Simulation summary

| crystal | space group | system | functional | result | experiment |
|---|---|---|---|---|---|
| R-Nb2O5 | C2/m | +1% biaxial strain in the (010) plane | DFT-HSE06 | calculated band gap 3.92 eV | Nb2O5 (phase not stated): band gap 3.4 eV (n-type) |
| TiIr2 | Cmmm | - | DFT-PBEsol | volume 14.3 Å³/atom | - |